Computed values

DFT (PBEsol) gives monoclinic ordered ZnS0.5Se0.25Te0.25 (Pm) a formation energy of -0.6 eV per atom.

DFT-LDA predicts that monoclinic ScAs3Se4Te2 (Cm) (remark: doubtful: it includes the strain energy of another functional's geometry) has a formation energy of -0.4 eV per atom.

DFT (PBEsol) predicts that orthorhombic MgZn2S3 (Pmn21) has a formation energy of -1.0 eV per atom.

DFT (r2SCAN) predicts that cubic ordered Cd0.5Zn0.5Rh (Fm-3m) has a formation energy of -0.2 eV per atom.

rVV10 predicts that orthorhombic copper metastannate (Pmma) has a formation energy of -1.1 eV per atom.

DFT (r2SCAN) gives tetragonal Ta3Mn2Fe (P4/mmm) a formation energy of -0.1 eV per atom.

DFT (r2SCAN) gives orthorhombic ordered Rb0.5K0.5ClF (Cmcm) a formation energy of -2.0 eV per atom.

N12 gives trigonal MgLaCo2P2 (P-3m1) a formation energy of -0.9 eV per atom.

DFT-LDA gives BaTiS3 (R-3c) (remark: doubtful: it includes the strain energy of another functional's geometry) a formation energy of -1.8 eV per atom.

r²SCAN+rVV10 gives orthorhombic barium metatantalate (Pbam) (remark: doubtful: it includes the strain energy of another functional's geometry) a formation energy of -3.4 eV per atom.

hybrid DFT (HSE06) predicts that cubic HfAuIn (F-43m) (remark: doubtful: it includes the strain energy of another functional's geometry) has a formation energy of -0.5 eV per atom.

DFT (PBEsol) gives Rh5Ge3 (Cmmm) a formation energy of -0.5 eV per atom.

DFT (PBEsol) gives La2Ga2Te3Se (Pm) a formation energy of -1.2 eV per atom.

DFT (PBEsol) gives rhombohedral K3RbBeP2 (R3m) a formation energy of -0.4 eV per atom.

hybrid DFT (HSE06) gives tetragonal Y2AuIn (P4/mmm) (remark: doubtful: it includes the strain energy of another functional's geometry) a formation energy of -0.8 eV per atom.

SCAN gives rhombohedral CsYTe2 (R3m) a formation energy of -1.6 eV per atom.

DFT (r2SCAN) gives monoclinic K2TeBr3Cl3 (Cm) a formation energy of -1.4 eV per atom.

r²SCAN+rVV10 gives SrCaIr2Fe2Ge4 (C222) a formation energy of -0.5 eV per atom.

hybrid DFT (HSE06) predicts that orthorhombic titanium(IV) oxide (Ibam) (remark: doubtful: it includes the strain energy of another functional's geometry) has a formation energy of -3.1 eV per atom. Experimentally, TiO2 (phase not stated) has a formation enthalpy of -944.7 kJ/mol, or -3.264 eV/atom (298 K).

SOGGA predicts that trigonal SrLuPt2Ga2 (P-3m1) has a formation energy of -0.9 eV per atom.

DFT (PBEsol) predicts that tetragonal AgCuGa2 (I4/mmm) has a formation energy of 0.0 eV per atom.

DFT (r2SCAN) predicts that orthorhombic In2GaBSb3P (Pmm2) has a formation energy of 0.0 eV per atom.

DFT (r2SCAN) predicts that V2PdSi2 (Immm) has a formation energy of -0.4 eV per atom.

hybrid DFT (HSE06) predicts that rhombohedral CuIn4P4Se (R3m) has a formation energy of -0.3 eV per atom.

DFT-LDA predicts that rhombohedral Sc2ZnSnO6 (R3) (remark: doubtful: it includes the strain energy of another functional's geometry) has a formation energy of -2.8 eV per atom.

DFT (PBEsol) gives tetragonal Sc6Co2NiPt3 (I4mm) a formation energy of -0.8 eV per atom.

DFT-LDA predicts that rhombohedral MgPbSSe (R3m) (remark: doubtful: it includes the strain energy of another functional's geometry) has a formation energy of -1.0 eV per atom.

r²SCAN+D3(BJ) predicts that trigonal SnTiSe2Te2 (P3m1) has a formation energy of -0.6 eV per atom.

DFT-LDA predicts that rhombohedral PbSiCSn (R3m) has a formation energy of 0.7 eV per atom.

AM05 gives rhombohedral TaPdS2 (R-3m) a formation energy of -0.7 eV per atom.

DFT (r2SCAN) predicts that hexagonal Ti5CN4 (P-6m2) has a formation energy of -1.3 eV per atom.

r²SCAN+SOC predicts that rhombohedral MgLaAgAu (R3m) has a formation energy of -0.6 eV per atom.